r²SCAN run on rhodium silicide in No. 62, V_Rh–Ar complex, Ar adjacent to 3 Rh and 5 Si, with off-site displacement of host Si finished: Ar Bader charge = -0.11 e, Bader atomic volume of argon = 15.6 Å3
r²SCAN run on zirconium mononitride in No. 225, Ar(i) migration, stable configuration: substitutional Ar plus the N it ejects, evaluated at the highest-energy saddle for three-dimensional diffusion, 4 N and 6 Zr around Ar, host N shifted out of lattice positions finished: Ar Bader charge = -0.30 e, Bader atomic volume of argon = 14.7 Å3
r²SCAN run on titanium aluminide in No. 123, Ar(i) migration, at the highest saddle for in-plane diffusion in (001), Ar coordinated by 3 Al and 3 Ti, host Al displaced off lattice sites (remark: run without spin, though r2SCAN would give the crystal moments) finished: Ar Bader charge = -0.64 e, Bader atomic volume of argon = 16.1 Å3
r2SCAN+rVV10 run on PSG with a 1:8 P:Si atomic ratio (modeled as Si32P4O74), one Ar atom, at one cell's bottleneck, in a ring of 9 Si, 1 P and 10 O atoms, centred 1.56 Å from the nearest atom of the undisturbed glass, closest contact Ar to O 2.63 Å, at the transition state (remark: the glass is a bond-switching model) finished: q_Bader(Ar) = -0.01 e, Δr_max of the host atoms = 1.23 angstrom, E_strain (glass) = 1.02 eV